Computed values

Formula	Space group	System	Method	Remark	Surface energy [J/m²]
fluorite-type platinum dialuminide(311) slab	Fm-3m, No. 225	10.7 Å thick film	r²SCAN	-	1.86
TiNi2Cu(100) slab	Pmmn, No. 59	4.2 Å thick film	r²SCAN	-	2.10
Y2PdGa2	C2/m	(010) surface, 4.3 Å film	PBEsol	-	1.46
Cr4GeC2As(11-20) slab	P-6m2, No. 187	5.9 Å thick film	HSE06	doubtful: it includes the strain energy of another functional's geometry	1.65
Co3Cu4	Imm2	(010) surface, 8.9 Å film	BLYP	doubtful: it includes the strain energy of another functional's geometry	1.58
Sc6Se2S3(010) slab	C2/m, No. 12	5.5 Å thick film	LDA	doubtful: it includes the strain energy of another functional's geometry	1.34
TiFe2Al	Fm-3m	(110) surface, 6.1 Å film	PBEsol	-	2.74
Ca2Pd3(100) slab	P4/mbm, No. 127	3.5 Å thick film	HSE06	doubtful: it includes the strain energy of another functional's geometry	0.89
Pd3Au2Al(010) slab	Cmmm, No. 65	6.2 Å thick film	LDA	doubtful: it includes the strain energy of another functional's geometry	2.02
potassium tantalate (KTaO3)	C2/c, No. 15	(001) surface plane, 10.5 Å thick film	MACE-MPA-0+D3(BJ) (machine-learned potential)	-	0.67
Ir2Al8Ge	C2/m	(010) surface, 7.1 Å film	SevenNet-l3i5 (machine-learned potential)	-	1.22
Mg4Au2In(10-11) slab	R-3m, No. 166	7.9 Å thick film	PBEsol	-	0.86
MgTiAu4	Cmmm	(010) surface, 8.6 Å film	MS-PBEl	doubtful: it includes the strain energy of another functional's geometry	1.67
MgBiS2Br(100) slab	C2/m, No. 12	12.6 Å thick film	HSE06	-	0.33
SrScIn(100) slab	P4/nmm, No. 129	7.4 Å thick film	r2SCAN+SOC	-	0.95
LaCu2P2(11-20) slab	P-3m1, No. 164	7.9 Å thick film	PBEsol	-	0.98